1. the aqueous cleavage of the Si-N bond of Si(NH2)F2-N(SiH3)2 (a cluster model of silicon nitride) by HF2⁻ with NH4⁺, 3 further explicit waters, etchant at 1 mol/L, its parts already together, associative path: PBE0-D3(BJ)/SMD//B3LYP-D4 (remark: this method missed its lab check; probably overstates the barrier, as another protonated group would leave first; ωB97M-V's Si-N barriers are far below those from measured etch rates) Gibbs free energy barrier at 25 °C (largest rise from the reactants or any preceding minimum) 39.2 kJ mol⁻¹, log10 of the per-bond transition state theory rate in s⁻¹ at 25 °C with 1 M preformed etchant complex 5.9
2. Si(100)-p(2×2) (clean, buckled dimers), surface Si atom (bonded to 3 Si, and to Mo of the adsorbate; 0.4 Å below the adsorbate-free surface's top heavy atom) beside reacted MoO2Cl2 (split into ClMoO2 (on Si) and Cl (on Si)), at a coverage of 0.85/nm²: r2SCAN+rVV10 (remark: other products may be lower) Si-Si bond length (min) 2.32 Å, maximum Si–Si bond length 2.39 Å, substrate–adsorbate bond distance d(Si–Mo) 2.46 Å
3. HfZrO4 in Pc, monoclinic, substitutional Cr on the Hf site, polar orthorhombic phase, Hf and Zr in alternate (001) planes, charge -1, spin 3/2, about C1 symmetry, nucleus: O with 1 Cr at 2.10 Å, 2 Zr at 2.13 to 2.30 Å and 1 Hf at 2.24 Å, 2.1 Å from the atom with the most spin: PBEsol on HSE06 geometries (remark: the sign means little, as η is near 1) quadrupolar coupling constant χ of oxygen-17 1.21 MHz
4. amorphous Ga-Zn mixed oxide with a molar Ga-to-Zn ratio of 2:1, Ga atom (bonded to 5 O; 2.70 Å from the defect) at interstitial H (charge -1; as a hydroxyl; nearest metals Ga at 2.4 Å, Zn at 2.5 Å, Zn at 2.6 Å, Zn at 2.6 Å and Ga at 2.7 Å): LAK on r2SCAN geometries (remark: such values missed their lab check; a learned potential made the glass; metals trap two of the electrons; includes a lasting rearrangement of the glass) ⁷¹Ga quadrupolar coupling constant C_Q -10.1 MHz